First-principles data

Within GGA-PBE, Sc5Nb5Si8 (scandium niobium silicide) [#2] is found to have a formation energy from the elements of -0.81 eV per atom.